First-principles data

Task: estimate the r2SCAN+rVV10 result for CsSe<sub>4</sub>S<sub>5</sub> in P-1.
Answer: volume 30.7 Å^3/atom

Task: estimate the r²SCAN result for MgBeSi2C3 in P63/mmc.
Answer: volume 9.7 Å^3/atom